Relaxed structures from a DFT study of C2H4 adsorbed on Si(100)-(2×1), with one F on each dimer atom

They can include metastable forms and reference structures, such as a clean host or a free molecule. Learned potentials proposed many of the starting structures, and made any amorphous part.

A slab (C2F8H20Si56), relaxed in r2SCAN+rVV10 with the first 32 atoms held:
86
Lattice="10.8715 0 0 0 10.8715 0 0 0 31" pbc="T T F"
H 0.805 0.805 5.004
H 6.24 0.804 5
H 1.912 1.912 5.004
H 7.35 1.914 5
H 3.523 3.523 5.004
H 8.957 3.522 5
H 4.63 4.63 5.004
H 10.068 4.632 5
H 0.804 6.24 5
H 6.241 6.241 5.004
H 7.348 7.348 5.004
H 1.914 7.35 5
H 3.522 8.957 5
H 8.959 8.959 5.004
H 4.632 10.068 5
H 10.066 10.066 5.004
Si 0 0 5.927
Si 5.436 0 5.927
Si 2.718 2.718 5.927
Si 8.154 2.718 5.927
Si 0 5.436 5.927
Si 5.436 5.436 5.927
Si 2.718 8.154 5.927
Si 8.154 8.154 5.927
Si 4.077 1.359 7.286
Si 9.513 1.359 7.286
Si 1.359 4.077 7.286
Si 6.795 4.077 7.286
Si 4.077 6.795 7.286
Si 9.513 6.795 7.286
Si 1.359 9.513 7.286
Si 6.795 9.513 7.286
Si 8.134 0.023 8.643
Si 5.456 2.699 8.643
Si 10.851 2.737 8.643
Si 8.174 5.413 8.643
Si 2.7 5.455 8.643
Si 0.02 8.135 8.642
Si 5.416 8.172 8.642
Si 2.736 10.853 8.643
Si 1.357 1.359 9.934
Si 4.079 4.077 9.934
Si 6.793 6.79 9.928
Si 9.515 9.518 9.928
Si 6.797 1.364 10.071
Si 9.511 4.072 10.071
Si 1.36 6.794 10.066
Si 4.077 9.514 10.065
Si 8.154 8.154 11.244
Si 10.867 0.005 11.265
Si 2.718 2.718 11.259
Si 5.441 5.431 11.266
Si 5.434 0.005 11.454
Si 8.154 2.718 11.474
Si 0.002 5.432 11.454
Si 2.718 8.154 11.455
Si 9.565 1.303 12.749
Si 4.023 1.417 12.728
Si 1.413 4.02 12.728
Si 6.743 4.133 12.749
Si 4.129 6.74 12.724
Si 9.459 6.851 12.709
Si 6.849 9.456 12.708
Si 1.307 9.569 12.724
Si 2.22 0.501 13.931
Si 0.508 2.215 13.941
Si 4.928 3.222 13.941
Si 3.217 4.936 13.93
Si 7.653 5.961 13.924
Si 5.934 7.661 13.918
Si 10.374 8.647 13.918
Si 8.655 10.345 13.922
F 2.612 0.109 15.434
F 2.827 5.328 15.434
F 8.056 5.64 15.439
F 5.551 8.056 15.423
F 10.757 8.255 15.423
F 8.252 10.665 15.438
F 0.147 2.607 15.451
F 5.289 2.831 15.451
H 7.244 1.452 17.379
H 9.087 1.468 17.4
C 8.161 2.029 17.387
C 8.151 3.354 17.388
H 7.223 3.914 17.385
H 9.069 3.93 17.397

A slab (C2F8H20Si56), relaxed in r2SCAN+rVV10 with the first 32 atoms held:
86
Lattice="10.8715 0 0 0 10.8715 0 0 0 31" pbc="T T F"
H 0.805 0.805 5.004
H 6.24 0.804 5
H 1.912 1.912 5.004
H 7.35 1.914 5
H 3.523 3.523 5.004
H 8.957 3.522 5
H 4.63 4.63 5.004
H 10.068 4.632 5
H 0.804 6.24 5
H 6.241 6.241 5.004
H 7.348 7.348 5.004
H 1.914 7.35 5
H 3.522 8.957 5
H 8.959 8.959 5.004
H 4.632 10.068 5
H 10.066 10.066 5.004
Si 0 0 5.927
Si 5.436 0 5.927
Si 2.718 2.718 5.927
Si 8.154 2.718 5.927
Si 0 5.436 5.927
Si 5.436 5.436 5.927
Si 2.718 8.154 5.927
Si 8.154 8.154 5.927
Si 4.077 1.359 7.286
Si 9.513 1.359 7.286
Si 1.359 4.077 7.286
Si 6.795 4.077 7.286
Si 4.077 6.795 7.286
Si 9.513 6.795 7.286
Si 1.359 9.513 7.286
Si 6.795 9.513 7.286
Si 8.135 0.019 8.643
Si 5.455 2.699 8.642
Si 10.852 2.739 8.643
Si 8.175 5.416 8.643
Si 2.697 5.455 8.642
Si 0.019 8.133 8.643
Si 5.418 8.173 8.643
Si 2.737 10.853 8.643
Si 1.359 1.361 9.931
Si 4.075 4.076 9.93
Si 6.797 6.795 9.931
Si 9.512 9.511 9.931
Si 6.797 1.361 10.066
Si 9.514 4.079 10.071
Si 1.355 6.791 10.068
Si 4.077 9.513 10.066
Si -0.001 0 11.255
Si 2.716 2.721 11.262
Si 5.436 5.435 11.255
Si 8.157 8.151 11.262
Si 5.438 0.002 11.454
Si 8.155 2.72 11.46
Si -0.001 5.435 11.469
Si 2.715 8.151 11.453
Si 9.57 1.304 12.726
Si 4.026 1.414 12.723
Si 1.412 4.02 12.741
Si 6.74 4.134 12.726
Si 4.129 6.739 12.719
Si 9.456 6.848 12.742
Si 6.85 9.461 12.723
Si 1.303 9.564 12.719
Si 2.224 0.492 13.92
Si 0.512 2.198 13.932
Si 4.936 3.219 13.928
Si 3.227 4.933 13.93
Si 7.634 5.947 13.932
Si 5.928 7.66 13.92
Si 10.369 8.663 13.93
Si 8.655 10.372 13.928
F 2.611 0.102 15.425
F 5.324 2.831 15.433
F 2.861 5.33 15.439
F 5.538 8.047 15.425
F 10.765 8.296 15.439
F 8.267 10.76 15.433
F 0.142 2.536 15.451
F 7.972 5.578 15.452
H 0.929 5.073 17.14
H 10.487 6.369 17.146
C 10.765 5.336 17.322
C 9.886 4.443 17.753
H 10.166 3.412 17.934
H 8.853 4.709 17.94
